Computed values

r²SCAN predicts that tetragonal lead cadmium selenide PbCdSe2 [I-42d, #122] has a mean atomic volume of 34.0 A^3/atom. GGA-PBEsol predicts that In2CS [I-42d] (+1.5% uniaxial strain along [110]) has a reciprocal of the direction-averaged inverse hole effective mass of 0.165 m0, a median energy of optical excitations of 4.334 eV, a strain energy per atom of 1.344 meV/atom and a uniaxial stress σ (positive in tension) of 1.446 GPa. LDA predicts that O [P41212] (at 2 GPa) has a mean atomic volume of 12.3 A^3/atom. HSE06 gives hexagonal Ge3SiC4 [P-6m2, #187] (uniaxial strain ∥ [11-20]: +2%, transverse dimensions constant) a calculated band gap of 2.19 eV. PBE0 gives rhombohedral CaSiF6 [R-3, #148] (uniaxial strain ∥ [0001]: +2%, transverse dimensions constant) a calculated band gap of 10.44 eV. SevenNet-l3i5 (machine-learned potential) predicts that hexagonal InBr2I [P63/mmc, #194] (remark: doubtful: it relaxed to a cell whose proportions differ from the given one's by over 8%) has an elastic constant C11 of 8.75 GPa, an elastic constant C12 of 6.40 GPa, an elastic constant C13 of 13.18 GPa, an elastic constant C33 of 30.31 GPa and an elastic constant C44 of -0.13 GPa. r2SCAN+D3(BJ) predicts that KHI2 [R-3m] has a calculated band gap of 4.39 eV. HSE06 predicts that monoclinic palladium gold carbide Pd5AuC2 [C2, #5] has an electronic density of states near the Fermi level (within about 0.2 eV) of 0.245 states/eV per atom. r²SCAN predicts that Cu3AgZn2Si2Te8 [C2] (+1% biaxial strain in the (010) plane) has a median energy of optical excitations of 3.658 eV, a strain energy per atom of 1.117 meV/atom and an average in-plane stress (tensile positive) of 0.664 GPa. GGA-PBEsol predicts that trigonal intermetallic Fe9Al2In [P-3m1, #164] has a mean atomic volume of 12.2 A^3/atom. GGA-PBEsol predicts that tetragonal intermetallic Sr3ScPt4 [P4/mmm, #123] has a shear modulus (VRH average) of 31.16 GPa, an isotropic Young's modulus in the Voigt–Reuss–Hill (VRH) scheme of 82.22 GPa, an elastic constant C11 of 111.5 GPa, an elastic constant C12 of 55.15 GPa, an elastic constant C13 of 55.25 GPa and an elastic constant C33 of 129.2 GPa. PET-OMat-S (machine-learned potential) gives tetragonal intermetallic Y2ZnAl [P4/mmm, #123] a shear modulus (VRH average) of 33.60 GPa, an isotropic Young's modulus in the Voigt–Reuss–Hill (VRH) scheme of 84.89 GPa, an elastic constant C11 of 81.19 GPa, an elastic constant C12 of 47.27 GPa, an elastic constant C13 of 50.65 GPa and an elastic constant C33 of 78.03 GPa.